HSE06-D3//r2SCAN+rVV10 predicts that Sn(NMe2)4 adsorbed on amorphous SiO2 with 4.1 OH per nm² (coverage 0.69 per nm², reacted: SnC8H25N4 (with H from the surface, on O)) (remark: the same calculation in r2SCAN+rVV10 missed its lab check; one small patch, and a learned potential made the glass; the surface is metastable, as it has a lower form; other products may be lower) has a reactive adsorption energy from the gas (negative if exothermic) of -2.04 eV. r2SCAN+rVV10 predicts that N adatom on clean RuO2(110) (coverage 0.85 per nm², reacted: NO (with O from the surface, on Ru)) (remark: this method missed its lab check; the slab's magnetism is unchecked; the slab's magnetism is probably much exaggerated; other products may be lower) has a reactive adsorption energy from the gas (negative if exothermic) of -3.89 eV.